Simulation summary

formula & case & theory & remark & result \\
\hline
alpha-Ge & point defect C_i, at the measured lattice, charge +1, spin 1/2, about C2v symmetry, nucleus: C with 3 Ge at 1.86 to 1.95 Å, part of the defect and with the most spin & r2SCAN on HSE06 geometries & in a test radical the isotropic part was over 25% off the all-electron value & ¹³C Fermi contact term a 154 MHz; axial component b of the carbon-13 hyperfine tensor (A∥ = a + 2b) 60.2 MHz \\
Si(110) surface with all other sites capped by H & band of the Ge-Si stretch of SiH3 bonded to Ge (one mode per cell) at the reacting site before the step SiH3* → SiH* + H2(g) (at two bonded surface atoms (Ge-SiH3 and Ge-H)), 1.3 nm² surface cell & rev-vdW-DF2 & not checked against measurements & out-of-plane IR intensity per cell 0.0 km/mol \\